Calculated properties

compound; space group; case; method; remark; result
Ta3V3Rh2; Pmm2, no. 25; -; DFT-r2SCAN; -; "nearest neighbours (V–V) 2.45 Å; nearest neighbours (Ta–V) 2.46 Å; nearest neighbours (Ta–Ta) 2.52 Å; nearest neighbours (Ta–Rh) 2.73 Å; nearest neighbours (V–Rh) 2.74 Å"
TbPt2In; P63/mmc, no. 194; -; DFT-r2SCAN; -; "interband ε2 (3 eV) 10; interband ε2 (5 eV) 8.0"
α-zirconium oxide phosphate; C2/m, no. 12; -; DFT-r2SCAN; -; "mean Bader basin volume (Zr) 10.2 Å³; mean Bader basin volume (P) 2.8 Å³; mean Bader basin volume (O) 16.1 Å³"
cadmium hexacyanoruthenate(II); P-31m, no. 162; -; r2SCAN+SOC; -; "valence spin splitting 0.00 meV; valence spin splitting coefficient α 0.00 eV Å; conduction spin splitting 0.00 meV; conduction spin splitting coefficient α 0.00 eV Å"
Cu2AuAlSe4; I-42m, no. 121; -; DFT-r2SCAN; metallic, and in good metals electrons carry most of the heat; "bulk over shear modulus 6.86; longitudinal sound speed 3.70 km/s; transverse sound speed 1.29 km/s; mean sound speed 1.47 km/s; Debye temperature 156 K; minimum lattice thermal conductivity 0.44 W/(m K)"
MgRh3In3; R-3m, no. 166; -; DFT-r2SCAN; -; "plasma frequency 3.86 eV; rms Fermi velocity 5.28 ×10⁵ m/s; resistivity times mean free path 19.2 ×10⁻¹⁶ Ω m²; lowest plasma frequency 3.80 eV; highest plasma frequency 3.97 eV; resistivity times mean free path along best axis 18.0 ×10⁻¹⁶ Ω m²"
Hf4In2CN; P-3m1, no. 164; -; DFT-r2SCAN; -; bulk modulus 146 GPa
Cd3Al2Si3O12; Ia-3d; -; r2SCAN+SOC; -; "valence spin splitting 0.00 meV; valence spin splitting coefficient α 0.00 eV Å; conduction spin splitting 0.00 meV; conduction spin splitting coefficient α 0.00 eV Å"
Co2VIn; P4/mmm, no. 123; -; DFT-r2SCAN; -; "magnetisation 0.064 T; spin polarisation at Fermi level 61 %"
Li2CdSb; Fm-3m, no. 225; -; DFT-r2SCAN; -; "interband ε2 (0.5 eV) 0.00; interband ε2 (0.75 eV) 0.00; interband ε2 (1 eV) 0.01; interband ε2 (1.25 eV) 1.2; interband ε2 (1.5 eV) 5.1; interband ε2 (2 eV) 16"
KNaEuNbO5; P4/nmm, no. 129; -; DFT-r2SCAN; -; distance to the next valence band of its spin 0.00 eV
CrZrF6; I4/mmm; -; DFT-HSE06; -; calculated band gap 3.7 eV
Ca3YPd8; R3m, no. 160; -; DFT-r2SCAN; -; bulk modulus 110 GPa
niobium titanium phosphate; R3c, no. 161; -; DFT-r2SCAN; -; "energy above hull 0.0 meV/atom; cohesive energy 5.96 eV/atom; density 2.99 g/cm³"
Fr2RbEuCl6; R-3m, no. 166; -; r2SCAN+rVV10; -; "field gradient Vzz (Cl) 2.78 ×10²¹ V/m²; field gradient's asymmetry (Cl) 0.07; quadrupole coupling size (Cl) 5.49 MHz; highest NQR line (Cl) 2.75 MHz"
La2Pt4Sb3As; P-4m2, no. 115; 121Sb Mössbauer spectrum; DFT-r2SCAN; -; mean isomer shift against InSb 1.52 mm/s